Calculated properties

According to r2SCAN+rVV10, Zr2Se3Br (P-3m1) has a magnetization M of 0.00 μ_B/atom. According to r2SCAN+rVV10, AsIO6 (R-3) has a magnetization M of 0.00 μ_B/atom.